Computed values

| compound | space group | system | functional | remark | magnetic moment [μB/atom] | measured |
|---|---|---|---|---|---|---|
| Sc4Co2PdZn | R-3m | (0001)-layered antiferromagnetic order | PBEsol | - | 0.00 | - |
| FeAu7 | Fm-3m | - | optB88-vdW | - | 0.38 | - |
| CrFCl2 | Immm | under biaxial strain of -1% in the (001) plane | rev-vdW-DF2 | - | 0.75 | - |
| Hf2Co3Ni4 | C2/m | under biaxial strain of -2.4% in the (010) plane | WC | - | 0.33 | - |
| Mn4CoIr7Al4 | P-43m | - | TM | - | 1.00 | - |
| Co2AuSn | P4/mmm | under biaxial strain of +1% in the (100) plane | PBEsol+SOC | - | 0.30 | - |
| O'3-sodium nickel dioxide | C2/m | - | HSE03 | - | 0.25 | - |
| PuIn3 | P4/mmm | - | HISS | not the ground state | 0.00 | - |
| NiCr2TiSe6 | R3 | - | MS0 | - | 0.40 | - |
| CaMgCoGa2 | P4/mmm | - | PBEsol+SOC | - | 0.04 | - |
| Ni | Fm-3m | - | PBEsol | - | 0.60 | saturation moment per atom 0.606 μB (extrapolated to 0 K) |
| UTi2O6 | C2/m | - | OFR2 | - | 0.22 | - |
| Co2Pt4AuCu | P4mm | +3% equibiaxial strain in (110), other strain components zero | HSE06 | - | 0.70 | - |
| Ti2FePtCo2Al2 | P-4m2 | - | r²SCAN | - | 0.25 | - |
| RhCo5Ni4 | P3m1 | under biaxial strain of -2.25% in the (0001) plane | MS-PBEl | - | 1.20 | - |
| CrRhPd6 | P4/mmm | - | MS-B86bl | not the ground state; doubtful | 0.17 | - |
| Ti2CrCN2 | Fmm2 | pressure: 8 GPa | N12-SX | - | 0.00 | - |
| Gd2Co2B3C | P1 | at 6 GPa | HSEsol | - | 2.03 | - |
| Hf2WV2Se10 | P-3m1 | - | rVV10 | - | 0.14 | - |
| TiNbO4 | I-4m2 | +2.25% shear strain between [100] and [001] | LDA | - | 0.00 | - |
| BaMn3O6 | C2/m | - | r²SCAN | - | 1.10 | - |
| VPd6In | P4/mmm | pressure: 10 GPa | PBEsol | - | 0.01 | - |
| TiMnInC | P63mc | - | PBEsol+SOC | - | 0.60 | - |
| iron monoboride (FeB) | Pnma | +−+− spin arrangement | PBEsol | - | 0.00 | FeB (FeB type, Pnma): saturation moment per atom 0.56 μB (bulk magnetic measurements) |